Calculated properties

a free-standing (110) film of 6 cation layers cut from rutile (P42/mnm) SnO2, 2×1 cell, bare, doped with 1 Zn for Sn and 1 O vacancy per 43 Å² cell, dopants in the outermost cation layer; PBEsol on r²SCAN+rVV10 geometries (remark: not checked against measurements); solution energy (taking up wurtzite ZnO and giving off rutile SnO2): 0.463 eV per Zn; change in the vacuum level difference across the slab relative to the undoped slab (surface closer to the dopants minus surface farther away): -0.59 eV